According to ωB97M-V/SMD//B3LYP-D4, aqueous-phase scission of the silicon–carbon bond in Si(NH$_2$)$_3$-CH$_2$SiH$_3$ (a molecular model for SiCN) by the HF$_2$⁻ ion (extra explicit waters: 3, etchant: 1 M, mechanism: associative) (remark: this method missed its lab check; probably overstates the barrier, as another protonated group would leave first) has a Gibbs free energy of activation ΔG‡ at 25 °C for the greatest climb from the reactants or any previously reached minimum (whether or not on the path) of 117.7 kJ/mol, a log10 k (Eyring, per bond, k in s⁻¹, 25 °C, 1 M etchant) of -7.8 and a log k$_2$ (Eyring, per bond, k$_2$ in M⁻¹ s⁻¹, 25 °C, infinite dilution) of -3.5.
At the LC-ωPBE-D3(BJ)/SMD//B3LYP-D4 level, the aqueous cleavage of the Hf-O bond of Hf(OH)3-OSi(OH)3 (a cluster model of a silicate of Hf) by OH⁻ (3 further explicit waters, etchant at 1 mol/L, hydrolysis) (remark: this method missed its lab check; the metal has fewer neighbors than in many solids, so may react far more easily than its film; the metal may hold too few waters; ωB97M-V's barriers on metals are below measured ones; forms with a further bridge, which can be much lower, were left out) shows a Gibbs free energy barrier at 25 °C (largest rise from the reactants or any preceding minimum) of 52.6 kJ/mol and a log10 k (Eyring, per bond, k in s⁻¹, 25 °C, 1 M etchant) of 3.6.
At the ωB97M-V/SMD//B3LYP-D4 level, the aqueous cleavage of the Ge-Cl bond of Ge(OH)3-Cl by acid hydrolysis with H3O⁺ (3 further explicit waters, etchant at 1 mol/L, an alternative to the lowest path found, associative path) (remark: this method missed its lab check; probably too high, as the hydronium must stay beside the bond) shows a Gibbs free energy barrier at 25 °C (largest rise from the reactants or any preceding minimum) of 82.1 kJ/mol.
According to PBE0-D3(BJ)/SMD//B3LYP-D4, the aqueous cleavage of the Si-C bond of SiF3-CH3 (a cluster model of a low-k organosilicate) by OH⁻ (no further explicit waters, etchant at 1 mol/L, associative path) (remark: this method missed its lab check; with so few waters the separated reactants lie too high, so the etchant seems too reactive) has a Gibbs free energy barrier at 25 °C (largest rise from the reactants or any preceding minimum) of 143.8 kJ/mol and a log10 k (Eyring, per bond, k in s⁻¹, 25 °C, 1 M etchant) of -12.4.
According to PBE0-D3(BJ)/SMD//B3LYP-D4, the aqueous cleavage of the Si-O bond of Si(OSi(OH)3)(OH)2-OSi(OH)3 (a cluster model of SiO2) by HF with H3O⁺ (3 further explicit waters, etchant at 1 mol/L, its parts already together, an alternative to the lowest path found, associative path) (remark: this method missed its lab check) has a Gibbs free energy barrier at 25 °C (largest rise from the reactants or any preceding minimum) of 55.5 kJ/mol.
According to LC-ωPBE-D3(BJ)/SMD//B3LYP-D4, the aqueous cleavage of the In-N bond of [In(OH)3-NH2]⁻ (a cluster model of InN in an alkali) by HF with H3O⁺ (3 extra explicit H2O, [preassociated etchant] = 1 M, via initial coordination of the entering group to the metal) (remark: this method missed its lab check; the metal has fewer neighbors than in many solids, so may react far more easily than its film; the metal may hold too few waters; ωB97M-V's barriers on metals are below measured ones) has a Gibbs free energy barrier at 25 °C (largest rise from the reactants or any preceding minimum) of 49.3 kJ/mol and a base-10 logarithm of the per-bond Eyring rate in s⁻¹ at 25 °C and a pre-associated etchant concentration of 1 mol L⁻¹ of 4.2.
According to r²SCAN-D4/SMD//B3LYP-D4, the aqueous oxidation of the Si-H bond of Si(NH2)3-H (a cluster model of hydrogen-rich nitride or polysilazane) by peracetic acid (reactants plus 3 explicit H2O, etchant conc. 1 M, multistep oxidative route) (remark: this method missed its lab check; probably overstates the barrier, as another protonated group would leave first) has a Gibbs free energy barrier at 25 °C (largest rise from the reactants or any preceding minimum) of 17.2 kJ/mol and a log10 k (Eyring, per bond, k in s⁻¹, 25 °C, 1 M etchant) of 9.8.
According to ωB97M-V/C-PCM//B3LYP-D4, water-induced Si–O bond scission in aqueous Si(OSiH$_3$)F$_2$-OSiH$_3$ (a molecular model of SiO$_2$) (model with 3 extra explicit waters, reacting associatively in pure water) (remark: this method missed its lab check) has a Gibbs free energy barrier at 25 °C (largest rise from the reactants or any preceding minimum) of 48.6 kJ/mol and a common logarithm of the transition-state theory (TST) rate per bond per second in pure water at 25 °C of 4.3.
According to ωB97M-V/SMD//B3LYP-D4, the cleavage of the In–As bond by HF in water for the In(OH)$_2$(H$_2$O)-AsH$_2$ cluster model of InAs (3 additional explicit water molecules, 1 M etchant, pathway in which the metal first binds the incoming group) (remark: this method missed its lab check; the metal has fewer neighbors than in many solids, so may react far more easily than its film; the metal may hold too few waters; ωB97M-V's barriers on metals are below measured ones) has a Gibbs free energy of activation ΔG‡ at 25 °C for the greatest climb from the reactants or any previously reached minimum (whether or not on the path) of 97.7 kJ/mol and a log10 k (Eyring, per bond, k in s⁻¹, 25 °C, 1 M etchant) of -4.3.
According to ωB97M-V/C-PCM//B3LYP-D4, aqueous-phase scission of the titanium–oxygen bond in TiF$_3$-OTi(OH)$_3$ (a molecular model for TiO$_2$) by the HF$_2$⁻ ion (3 additional explicit water molecules, 1 M etchant, pathway in which the metal first binds the incoming group) (remark: this method missed its lab check; the metal has fewer neighbors than in many solids, so may react far more easily than its film; the metal may hold too few waters; ωB97M-V's barriers on metals are below measured ones; forms with a further bridge, which can be much lower, were left out) has a Gibbs free energy barrier at 25 °C (largest rise from the reactants or any preceding minimum) of 45.7 kJ/mol and a log10 k (Eyring, per bond, k in s⁻¹, 25 °C, 1 M etchant) of 4.8.
At the r²SCAN-D4/SMD//B3LYP-D4 level, the aqueous cleavage of the Si-H bond of SiH2(SiH3)-H (a cluster model of silicon) by F⁻ (3 further explicit waters, etchant at 1 mol/L, associative path) (remark: this method missed its lab check) shows a Gibbs free energy barrier at 25 °C (largest rise from the reactants or any preceding minimum) of 96.3 kJ/mol and a log10 k (Eyring, per bond, k in s⁻¹, 25 °C, 1 M etchant) of -4.1.
According to PBE0-D3(BJ)/SMD//B3LYP-D4, aqueous-phase scission of the gallium–phosphorus bond in Ga(OH)$_2$(H$_2$O)-PH$_2$ (a molecular model for GaP) by the OH⁻ ion (4 further explicit waters, etchant at 1 mol/L, an alternative to the lowest path found, hydrolysis) (remark: this method missed its lab check; the metal has fewer neighbors than in many solids, so may react far more easily than its film; the metal may hold too few waters; ωB97M-V's barriers on metals are below measured ones) has a Gibbs free energy barrier at 25 °C (largest rise from the reactants or any preceding minimum) of 100.6 kJ/mol.
At the LC-ωPBE-D3(BJ)/SMD//B3LYP-D4 level, the aqueous oxidation of the Si-Si bond of SiH2(OH)-SiH2PH2 (a cluster model of phosphorus-doped silicon) by HO2⁻ (3 further explicit waters, etchant at 1 mol/L, multistep oxidation) (remark: this method missed its lab check) shows a Gibbs free energy barrier at 25 °C (largest rise from the reactants or any preceding minimum) of 48.8 kJ/mol and a log10 k (Eyring, per bond, k in s⁻¹, 25 °C, 1 M etchant) of 4.2.
According to LC-ωPBE-D3(BJ)/SMD//B3LYP-D4, the aqueous oxidation of the Si-Si bond of SiH(OH)-SiH2 in the ring SiH(OH)(SiH2)4 (a cluster model of amorphous silicon) by HO2⁻ (reactants plus 3 explicit H2O, etchant conc. 1 M, multistep oxidative route) (remark: this method missed its lab check) has a Gibbs free energy barrier at 25 °C (largest rise from the reactants or any preceding minimum) of 40.7 kJ/mol and a log10 k (Eyring, per bond, k in s⁻¹, 25 °C, 1 M etchant) of 5.7.
According to LC-ωPBE-D3(BJ)/SMD//B3LYP-D4, the aqueous cleavage of the Si-O bond of Si(OSiH3)F2-OSiH3 (a cluster model of SiO2) by HF (no further explicit waters, etchant at 1 mol/L, an alternative to the lowest path found, associative path) (remark: this method missed its lab check) has a Gibbs free energy barrier at 25 °C (largest rise from the reactants or any preceding minimum) of 109.9 kJ/mol.
At the DLPNO-CCSD(T)/CBS//B3LYP-D4 plus ωB97M-V/SMD solvation level, Si–Si bond breaking by HF attack on Si(SiH$_3$)$_2$(OH)-SiH$_3$ in water (cluster model for Si) (no further explicit waters, etchant at 1 mol/L, direct path with no adduct) (remark: this method missed its lab check) shows a Gibbs free energy barrier at 25 °C (largest rise from the reactants or any preceding minimum) of 177.0 kJ/mol and a log10 k (Eyring, per bond, k in s⁻¹, 25 °C, 1 M etchant) of -18.2.